1. TlBeBr3 (space group C2/m): r²SCAN+rVV10 shifted to the HSE06 gap refractive index in the long-wavelength limit 2.00, ε∞ 4.01, real part of the complex refractive index at 589 nm 2.06, static electronic birefringence 0.036, optical birefringence at 589 nm 0.039, constringence 25
2. CrPSe3S (space group C2/m): r²SCAN+rVV10 G 18.0 GPa, Young's modulus E 44.9 GPa, Poisson coefficient 0.24, mass per unit volume 4.24 g/cc, bulk modulus B 22.7 GPa, universal anisotropic index 4.3
3. La2CdIn (space group Fm-3m): DFT (r2SCAN) magnetization 0.082 T, spin polarization ratio at the Fermi level -7 %
4. Ta3Mn8Zn (space group P3m1): DFT (r2SCAN) g(EF) 0.67 per eV per atom
5. Y3MgRuIr2Zn2 (space group Amm2): DFT (r2SCAN) mean Bader charge on yttrium atoms 1.66 e, mean Bader charge on magnesium atoms 1.47 e, mean Bader charge on ruthenium atoms -1.78 e, mean Bader charge on iridium atoms -2.19 e, mean Bader charge on zinc atoms -0.14 e
6. Mg6Ga5Sn (space group Immm): DFT (r2SCAN) L* value 88, CIELAB a* 3, b* value -2, CIELAB chroma C* 4
7. YbCuBi (space group P63/mmc): DFT (r2SCAN) ε2 at 0.5 eV excluding the intraband (Drude) term 18, ε2 at 0.75 eV excluding the intraband (Drude) term 20, ε2 at 1 eV excluding the intraband (Drude) term 15, ε2 at 1.25 eV excluding the intraband (Drude) term 9.3, ε2 at 1.5 eV excluding the intraband (Drude) term 7.8, ε2 at 2 eV excluding the intraband (Drude) term 30
8. TiTa3 (space group P4/mmm): DFT (r2SCAN) magnitude of the Ti spin magnetic moment with spin-orbit coupling 0.64 μ_B
9. VMnRu2 (space group P4/mmm): DFT (r2SCAN) V local moment 0.21 μ_B, Mn local moment 3.50 μ_B, Ru local moment 0.05 μ_B
10. Tl2PuSe3 (space group C2/m): r²SCAN+rVV10 magnitude of the Pu spin magnetic moment with spin-orbit coupling 4.06 μ_B
11. LaAg3Al (space group I4mm): DFT (r2SCAN) mean Bader charge on lanthanum atoms 1.55 e, mean Bader charge on silver atoms -0.84 e, mean Bader charge on aluminum atoms 0.98 e
12. NaPb2MnF11 (space group C2/m): hybrid DFT (HSE06) magnitude of the largest Mn magnetic moment within atomic spheres 4.18 μ_B
13. SrMgAu2 (space group R-3m): DFT (r2SCAN) C_abs/V of a small sphere in water (400–700 nm) 32 μm²/μm³, C_abs/V of a small sphere in water (700–1350 nm) 5.9 μm²/μm³
14. Tm2Ni12P7 (space group P-6): DFT (r2SCAN) unscreened intraband plasma energy 1.92 eV, lowest unscreened intraband plasma energy over electric-field directions 1.21 eV, position of the lowest plasmon resonance 20.10 eV, negative of the ratio of the real to the imaginary part of the permittivity at 633 nm 0.01, solar energy absorption of an opaque layer 46 %, daylight transmission at 10 nm thickness 33 %
15. Pb2PtPuO6 (space group C2/m): r²SCAN+U atomic volume 15.5 Å³ per atom
16. MgTi3C (space group Pm-3m): DFT (r2SCAN) atomic volume 15.3 Å³ per atom
17. Na4CuAgP2 (space group C2/m): DFT (r2SCAN) valence-band hole effective mass at an angle of 4° to the reciprocal axis c* 0.41 m_e, mh* (∥ b) 0.99 m_e, hole effective mass at 4 degrees from the crystallographic a direction 1.5 m_e
18. PuTa4O12 (space group I4/mmm): DFT (r2SCAN) atomic volume 13.7 Å³ per atom
19. MgTe (space group I4/m): r²SCAN+rVV10 shifted to the HSE06 gap optical absorption edge at 1 μm⁻¹ (direct transitions only) 3.45 eV, calculated absorption edge offset above Eg 0.15 eV, optical absorption edge at 10 μm⁻¹ (direct transitions only) 4.23 eV, absorption coefficient at 589 nm from direct transitions 0.00 per μm, ideal solar cell efficiency η (thickness L = 0.5 μm, direct absorption) 1.6 %
20. Zr2NiGeSi (space group C2/m): DFT (r2SCAN) formation enthalpy -0.92 eV/atom
21. AgAu3Zn8 (space group Fmmm): DFT (r2SCAN) atomic volume 16.6 Å³ per atom
22. Ca2Ag4ZnAl3 (space group P-4m2): DFT (r2SCAN) size of the Zn NMR quadrupolar coupling CQ 4.70 MHz, highest Zn NQR frequency 1.41 MHz
23. monoclinic NbO(PO4) (space group P21/c): DFT (r2SCAN) P–O nearest-neighbor distance 1.52 Å, Nb–O nearest-neighbor distance 1.88 Å
24. ordered La3IrTe0.5Se1.5 (space group C2/m): r²SCAN+rVV10 compression modulus 67 GPa